First-principles data

* ordered Hf0.5Ti0.5PdCuIn [#115], (001) facet, half a layer of PdCu termination above TiIn and, on the other side, half a layer of PdCu termination above HfIn: r2SCAN mean surface energy 1.87 J/m², mean tensile surface stress averaged over directions 2.0 N/m